DFT results

diamond cubic Si (Fd-3m), Cd on Si's site, charge 0, spin 1, about C3v symmetry, nucleus: Si with 4 Si at 2.36 Å, 5.84 Å from the atom with the most spin, mean of 6 alike
functional: r²SCAN on HSE06 geometries
remark: the ground state is unsure
net spin within the atom's Voronoi cell: 0.016 electrons